[r2SCAN] hexagonal AlGa2P3 (P63mc, hexagonal): electron effective mass m* = 0.34 m_0
[rSCAN] orthorhombic HfSi2C3 (Imm2, orthorhombic): electronic DOS in a window of about ±0.2 eV centered on the Fermi energy = 0.311 states/eV per atom
[r2SCAN+rVV10] CdSnO3 (R32): electron effective mass m* = 0.18 m_0
[PBEsol] monoclinic ordered Mg0.5Zn0.5WO4 (P2, monoclinic) (remark: doubtful): reciprocal of the direction-averaged inverse hole effective mass = 2.224 m_0
[HSE06@PBE] trigonal Cd5MgSe3Te3 (P3m1, trigonal), +1% uniaxial strain along [0001], other dimensions held: computed energy band gap = 1.00 eV
[r2SCAN+D3(BJ)] monoclinic CuSbCl4 (C2/m, monoclinic): computed lowest direct bandgap = 0.790 eV
[PBEsol] monoclinic Zr2ScLiO6 (C2/m, monoclinic): average nearest-neighbor distance at the 5-coordinate Sc site = 2.122 angstrom
[optB86b-vdW] tetragonal MoBiN3 (P4mm, tetragonal) (remark: doubtful: it includes the strain energy of another functional's geometry): formation energy per atom = 0.01 eV per atom
[PET-MAD-S 1.6 (machine-learned potential)] Ta2Nb4AsP5 (Cm): lowest q = 0 optical phonon frequency ν_opt (minus sign if imaginary) = 109.5 cm-1
[LDA] tetragonal CaSe2 (I4/mmm, tetragonal): lowest q = 0 optical phonon frequency ν_opt (minus sign if imaginary) = -32.97 cm-1
[HSE06] WSeTe, sheet, -0.5% biaxial strain in its plane (remark: doubtful): electron affinity (EA) = 3.69 eV
[GW (G₀W₀@PBE)] Li2VBiO6 (R3), +2% biaxial strain in the (0001) plane: computed lowest direct bandgap = 2.294 eV